| Formula | System | Functional | Remark | Result |
|---|---|---|---|---|
| a free-standing (010) film of 2 cation layers cut from polar orthorhombic (Pca21) HfO2 | polar axis c, with 2 H2O taken up on each face per 26 Å² cell | PBEsol on r2SCAN+rVV10 geometries | not checked against measurements; sensitive to the arrangement of H | absolute electrostatic potential energy difference between the vacuum regions on either side of the slab 0.00 eV |
| a free-standing (100) film of 6 cation layers cut from antipolar orthorhombic (Pbca) Hf0.5Zr0.5O2 | indexed on a 10.0 × 5.2 × 5.1 Å cell, Hf and Zr in alternate planes, with 3 H2O taken up on each face per 27 Å² cell | PBEsol on r2SCAN+rVV10 geometries | not checked against measurements; some molecules are loosely bound and turn easily; sensitive to the arrangement of H | absolute electrostatic potential energy difference between the vacuum regions on either side of the slab 1.37 eV |
| a free-standing (110) film of 8 cation layers cut from polar orthorhombic (Pca21) ZrO2 | polar axis c, with 3 NH3 taken up on each face per 37 Å² cell | r2SCAN on r2SCAN+rVV10 geometries | not checked against measurements; some molecules are loosely bound and turn easily; sensitive to the arrangement of H | absolute electrostatic potential energy difference between the vacuum regions on either side of the slab 0.01 eV |
| a free-standing (100) film of 6 cation layers cut from cubic (fluorite, Fm-3m) CeO2 | with 3 H2O taken up on each face per 29 Å² cell | r2SCAN+rVV10 | not checked against measurements; some molecules are loosely bound and turn easily; sensitive to the arrangement of H | absolute electrostatic potential energy difference between the vacuum regions on either side of the slab 0.28 eV; IP − IP_bare (each from the bulk valence band edge and averaged over both faces) -0.70 eV |
| substrate-free alpha-Al2O3 film (R-3c corundum) with (01-12) orientation and 8 layers of cations | HCl adsorbed on both surfaces at 1 per 24 Å² each, indexed to lattice parameters 4.8, 4.8 and 13.0 Å | LDA on r2SCAN+rVV10 geometries | not checked against measurements; sensitive to the arrangement of H | absolute electrostatic potential energy difference between the vacuum regions on either side of the slab 0.00 eV |